Calculated properties

## Ni3CdGaS2 [R-3m]
r²SCAN results
atomic volume: 15.2 Å^3/atom

## MgPd2Sn [Fm-3m]
r²SCAN results
enthalpy of formation: -0.66 eV atom⁻¹

## TiOF (titanium(III) oxyfluoride) [Pmn21]
r²SCAN results
net spin moment: 0.33 μ_B/atom

## Hg2NI [Fd-3m]
r2SCAN+rVV10 results
atomic volume: 26.4 Å^3/atom

## Ni2BeSi [Fm-3m]
GGA-PBE results
volumetric mass density: 6.36 g/cm³
energy above the convex hull of competing phases: -38 meV/atom
E_coh: 4.97 eV atom⁻¹
D(EF): 0.42 per eV per atom

## Ba2Ge3Te [P21/m]
r2SCAN+rVV10 results
net spin moment: 0.00 μ_B/atom

## AlGeI4Br2 [I-42m]
r2SCAN+rVV10 results
enthalpy of formation: -0.41 eV atom⁻¹

## BaNi2Zn3Al6 [P6/mmm]
GGA-PBEsol results
net spin moment: 0.00 μ_B/atom

## CdTc2O7S [P3m1]
r2SCAN with independent particles and HSE06's gap results
ε∞ (IPA): 4.31
Vd: 9.6
spread in the absorption edge across light polarizations: 0.05 eV
theoretical maximum solar cell efficiency for a film 500 nm thick: 2.0 %
α at λ = 589 nm: 0.00 per μm

## CsBaIrH6 [P63mc]
r²SCAN results
volumetric mass density: 5.64 g/cm³
energy above the convex hull of competing phases: -5 meV/atom
E_coh: 3.24 eV atom⁻¹

## AgHg2SbI2 [I-42d]
HSE results
electronic band gap at the HSE06 level: 1.19 eV

## Ba2TaO3N [Immm]
r2SCAN+rVV10 results
volumetric mass density: 7.66 g/cm³
energy above the convex hull of competing phases: 41 meV/atom
E_coh: 6.51 eV atom⁻¹

## In3AsSe3 [R3m]
r2SCAN+rVV10, averaged at 300 K results
avg. mh*: 0.52 m_e

## CsMnP [P4/nmm]
r2SCAN+rVV10 results
electron density-of-states effective mass: 0.71 m_e
smallest principal value of the conduction-band effective mass tensor: 0.55 m_e
heaviest principal electron mass: 1.09 m_e
interband spacing to the next-higher band at the electron band edge: 0.05 eV
m*_DOS,h: 2.90 m_e
smallest principal effective mass of holes: 0.58 m_e

## NaPb2BiO6 [R3]
r²SCAN results
enthalpy of formation: -1.19 eV atom⁻¹

## AlAs (aluminum arsenide)
at 0 K, r2SCAN results
maximum clamped Pockels coefficient r^S: 1.11 pm/V
maximum clamped electro-optic figure of merit n³r/ε (ε along the field): 2.55 pm/V
largest n³r at constant strain: 26.0 pm/V

## Ni6GaTe2 [I4mm]
r²SCAN results
atomic volume: 14.4 Å^3/atom

## ZrHCl [R-3m]
r²SCAN results
atomic volume: 15.7 Å^3/atom

## ScI3 (scandium triiodide) [R-3]
vdW-DF-cx results
net spin moment: 0.00 μ_B/atom

## alpha-titanium nitride bromide [Pmmn]
HSE06+D3 results
computed Eg: 1.59 eV

## MgGaI3 [R-3]
an optimally tuned hybrid with spin-orbit coupling results
computed Eg: 3.78 eV

## KPd2Sb2 [I4/mmm]
r²SCAN results
enthalpy of formation: -0.46 eV atom⁻¹

## K3BiO4 [Pmn21]
a learned potential, harmonic, on a structure that the potential relaxed and DFT didn't results
lowest Γ-point optical phonon frequency from a machine-learned potential (negative if imaginary): 42 1/cm
highest Γ-point phonon frequency without LO-TO splitting (machine-learning potential): 645 1/cm
minimum phonon frequency over cell-doubling q-points with a machine-learned interatomic potential (negative values denote imaginary frequencies): 19 1/cm
frequency of the most unstable phonon mode with a machine-learned interatomic potential (negative, or 0 if all modes are stable): 0 1/cm
highest phonon wavenumber calculated with a machine-learning force field: 658 1/cm
⟨ωph⟩ (ML potential): 239 1/cm

## CsCl-type ZrRu
r2SCAN, for the best-conducting or the mean polarisation results
lowest plasmon energy (best-conducting or mean polarization): 11.54 eV

## Ba4Sb2O [I4mm]
r²SCAN results
ε∞: 7.85
lowest zone-center optical phonon frequency: 51 1/cm
frequency of the highest optical mode at the Γ point (LO–TO splitting included): 251 1/cm
mean polar phonon frequency: 82 1/cm

## NaLi2Zn3P3 [Imm2]
r2SCAN+rVV10 results
atomic volume: 16.4 Å^3/atom

## ThIrSi [P63/mmc]
linear response in r2SCAN results
electron-phonon coupling constant λ (r2SCAN): 2.46

## Ti3As [Pm-3n], wavelength: 800, thickness: 10
GGA-PBEsol results
minimum plasma frequency over polarization directions: 4.10 eV
width of the energy window where the principal components of Re ε differ in sign: 0.00 eV

## Ba3MoO6 [Fm-3m], gap: HSE06, wavelength: 589, thickness: 500
r2SCAN with independent particles and HSE06's gap, where absorption reaches 1 per μm results
remark: by direct transitions alone, 0.28 eV above the indirect gap
absorption onset (α = 1 μm⁻¹): 3.57 eV

## In3TaF6 [P-1]
r²SCAN results
atomic volume: 19.3 Å^3/atom

## SrNd3ON3 [P4/mmm], temperature: 600, doping: 20
a relaxation time of 10 fs in r2SCAN with spin-orbit coupling results
maximum n-type power factor at 600 K (τ = 10 fs): 9.7 μW/(cm K²)
p-type PF_max (600 K, τ = 10 fs): 64.1 μW/(cm K²)

## Sn2As12P7 [P-3], wavelength: 633, thickness: 10
r2SCAN, from the optical spectrum results
free-carrier plasma energy: 2.40 eV